First-principles data

We ran r²SCAN on Cu14InGa [P4/mmm, tetragonal] and found that its unit-cell edge length a is 5.236 angstrom and its c lattice constant is 7.158 angstrom. When Sn3Ge5C2 [Imm2, orthorhombic] is calculated with r2SCAN+rVV10, the near-Fermi-level density of states (DOS, window half-width ≈ 0.2 eV) is 0.153 states/eV per atom. We ran GGA-PBEsol on a (100) slab of Mn5Fe2 [C2/c, monoclinic] (film 10.7 angstroms in thickness) (remark: doubtful) and found that its near-Fermi-level density of states (DOS, window half-width ≈ 0.2 eV) is 1.096 states/eV per atom, its spin polarization around the Fermi energy is -9.32 % and its maximum spin magnetic moment on a single atom is 3.128 μ_B. We ran r²SCAN on a (010) slab of CoCu4Al5 [C2/m, monoclinic] (film 8.0 angstroms in thickness) and found that its ⟨d_NN⟩ is 2.425 angstrom, its slab thickness d between the centres of the outermost atoms is 6.197 angstrom and its smallest interatomic separation is 2.351 angstrom. We ran r2SCAN+D3(BJ) on gallium replacing silicon (Ga_Si) in Cr3Si-type Nb3Si (1/8 substitution) and found that its near-Fermi-level density of states (DOS, window half-width ≈ 0.4 eV) is 1.016 states/eV per atom. We ran r2SCAN-L on TaAg4 [I4/m, tetragonal] and found that its average volume per atom is 17 Å³/atom. We ran r2SCAN+SOC on neutral antisite aluminum on the titanium sublattice (Al_Ti) in TiMoAlN [P-3m1, trigonal] (32-atom host supercell) and found that its near-Fermi-level density of states (DOS, window half-width ≈ 0.4 eV) is 0.586 states/eV per atom. We ran MACE-MPA-0 (machine-learned potential) on Co3Ni2 [R-3m, rhombohedral] and found that its elastic modulus C44 is 88.33 GPa, its Voigt-Reuss-Hill Poisson ratio ν_VRH is 0.289, its polycrystalline longitudinal sound velocity is 6.156 km/s, its transverse acoustic velocity v_T in polycrystalline form is 3.355 km/s and its Debye temperature from elastic constants is 502.2 K. We ran HSE on neutral antisite silver on the platinum sublattice (Ag_Pt) (next to 5 Ag and 7 Pt) in Pt7Ag5 [P2/m, monoclinic] (supercell size: 24 atoms, chemical potential limit: Pt-rich) (remark: doubtful: it includes the strain energy of another functional's geometry) and found that its defect formation energy is -0.2 eV. We ran PET-MAD-S 1.6 (machine-learned potential) on selenium replacing sulfur (Se_S) in Y8BTe4S3 [R-3m, rhombohedral] (1/6 substitution) and found that its substitution energy is 0.5 eV. We ran MS1 on gallium replacing aluminum (Ga_Al) (site 6 of 7) in Ti4ZnAl11 [P4mm, tetragonal] (Ga doping level: 4.55%) and found that its near-Fermi-level density of states (DOS, window half-width ≈ 0.4 eV) is 0.355 states/eV per atom. We ran GGA-PBEsol on a neutral manganese-site vacancy (V_Mn) in Ni2MnIn [Fm-3m, cubic] (32-atom host supercell) and found that its near-Fermi-level density of states (DOS, window half-width ≈ 0.4 eV) is 0.689 states/eV per atom, its spin polarization around the Fermi energy is -29.44 %, its net μ_spin per cell is 29.71 μ_B and its maximum spin magnetic moment on a single atom is 3.483 μ_B. We ran PBE0 on bismuth replacing cadmium (Bi_Cd) in CdCrF6 [R-3, rhombohedral] (1/4 substitution) (remark: doubtful) and found that its calculated maximum bandgap in the neighbourhood of the Fermi energy is 1.465 eV. We ran rev-vdW-DF2 on La4Ni3Sb8 [P-4m2, tetragonal] and found that its near-Fermi-level density of states (DOS, window half-width ≈ 0.4 eV) is 0.580 states/eV per atom. When Cs substituting for Rb in RbUO3 [Pm-3m] (1 in 7) is calculated with LDA+U, the net μ_spin per cell is 7 μ_B and the maximum spin magnetic moment on a single atom is 0.859 μ_B. When a neutral sulfur-site vacancy (V_S) in CsIrS2 [P6_3/mmc, hexagonal] (relative to the pure elements, supercell of 32 atoms) is calculated with HSE (remark: doubtful: it includes the strain energy of another functional's geometry), the defect formation energy is 3.4 eV.